Calculated properties

Formula	Symmetry	Case	Theory	Remark	Result	observed
silver perrhenate	I4_1cd	-	GGA-PBEsol	doubtful: two programs disagree under PBEsol	directional harmonic mean hole mass ⟨1/mh*⟩⁻¹ 3.519 m_0	-
GaB4As3PSb	P1	at 3 GPa	HSE	-	calculated energy gap 1.51 eV	-
LiAg2TaSe4	P-42m	-	DD-r2SCANH	-	calculated direct band gap 3.042 eV	-
HfZr2Ru4Ge2Si2	Immm	-	SOGGA	-	volume 15.6 Å³ per atom	-
TaMoCo8Al2	P3m1	-	DFT-LDA	-	N(E) within ~0.4 eV of EF 1.337 states/eV per atom; spin polarization P close to the Fermi level -4.51 %; largest atomic spin magnetic moment 0.495 μB	-
LiNbO3-type ZnTiO3	R3c	+1.2% uniaxial strain along [0001]	HSE	-	calculated direct band gap 4.658 eV; energy relative to the unstrained structure 0.922 meV/atom; longitudinal stress in uniaxial tension (+) or compression (−) 2.585 GPa	unstrained ZnTiO3 (R-3): band gap 3.1 eV
CaTa7O9	P4/mmm	-	HSE	-	calculated energy gap 0.00 eV	-
CaIn2Te4	I422	-	HSE	-	electron effective mass m* 0.23 m_0	-
CoCd	P6/mmm	++− spin pattern	BLYP	-	calculated energy gap 0.00 eV	-
CsBiSSe	R3m	+0.8% biaxial strain in the (0001) plane	DD-r2SCANH	-	calculated direct band gap 2.450 eV	-
Ru2Sb3	R-3c	on the lattice of Fe2Sb3	GGA-PBEsol	-	mean NN distance 2.476 Å; average of the 7 shortest interatomic distances from the Ru site 2.546 Å	-
C16H4I4N4	P-1	-	MVS	doubtful	electron effective mass m* 4.72 m_0	-
Fe3Cu5	P2/m	-	PBEsol+DMFT	-	largest persistent d-electron local moment in the paramagnet 2.277 μB; largest instantaneous d-shell moment m_inst 2.557 μB	-
PdV7Ge4	P-3m1	-	MACE-MPA-0 (machine-learned potential)	-	volume 13.8 Å³ per atom	-
W2MoSi2	P4/mbm	-	HSE	-	incompressibility 268 GPa	-
titanium(IV) nitride	Pnma	in the Zr3N4 lattice	HSEsol+SOC	doubtful: a control may not isolate what it is meant to, or may not be quite as described	calculated direct band gap 1.789 eV	-
Sn3SiC	Ima2	at 4 GPa	GGA-PBEsol	-	volume 19.3 Å³ per atom	-
C4H12AgN2O6	C2/c	-	r2SCAN+D3(BJ)	-	volume 8.4 Å³ per atom	-
Cu5Cd2Al	I4/mmm	-	MACE-MPA-0 (machine-learned potential)	-	C44 70.72 GPa; Poisson's ratio from the Hill-averaged bulk and shear moduli 0.343; speed of sound (longitudinal, polycrystalline) 4.346 km s⁻¹; speed of sound (shear waves, polycrystal) 2.124 km s⁻¹; Debye temperature from elastic wave velocities 292.3 K	-
Li5NCl2	Immm	-	r²SCAN	-	electron effective mass m* 0.46 m_0	-
Cs4Ag2PAs	Amm2	biaxially strained by -0.8% in the (100) plane	r²SCAN	-	directional harmonic mean hole mass ⟨1/mh*⟩⁻¹ 1.113 m_0; energy relative to the unstrained structure 0.567 meV/atom; half-trace of the in-plane stress tensor (compression negative) -0.285 GPa	-
TiPtGa	P6_3/mmc	-	r²SCAN	-	C33 249.1 GPa; C44 42.33 GPa; Poisson's ratio from the Hill-averaged bulk and shear moduli 0.338; speed of sound (longitudinal, polycrystalline) 4.830 km s⁻¹; speed of sound (shear waves, polycrystal) 2.388 km s⁻¹; Debye temperature from elastic wave velocities 321.9 K	-
Ni7Ag4	C2/m	-	PBEsol+DMFT	-	calculated energy gap 0.00 eV	-
Rb2CsRuF6	Fm-3m	-	TPSS	doubtful: the average over energy may be far from the value at the Fermi level itself, and can even change the other way	N(E) within ~0.2 eV of EF 0.821 states/eV per atom	-
Ag2PdO2	Immm	-	HSE	-	calculated direct band gap 1.698 eV	-
PtFe15	Pm-3m	-	OFR2	-	magnetization M 2.32 μB/atom	-
YbPd2Pt	P4/mmm	-	r2SCAN+D3(BJ)-ATM	-	calculated energy gap 0.00 eV	-
Ti2Pt6B	Fm-3m	-	r2SCAN+SOC	-	magnetization M 0.30 μB/atom	-
Zr2CoGe2	C2/m	at 20 GPa	GGA-PBEsol	-	volume 14.9 Å³ per atom	-
Ba3SrTaNbO9	P3m1	biaxially strained by +2% in the (0001) plane	r²SCAN	-	energy relative to the unstrained structure 6.925 meV/atom; half-trace of the in-plane stress tensor (compression negative) 3.678 GPa	-
Li3AsSSe3	Cc	-	r²SCAN	-	N(E) within ~0.4 eV of EF 0.383 states/eV per atom; total energy minus that of the Cm configuration in which 50% of pairs are unlike 135.6 meV/atom	-
silane	C2/c	at 2 GPa	r2SCAN+D3(BJ)	-	directional harmonic mean hole mass ⟨1/mh*⟩⁻¹ 1.040 m_0	-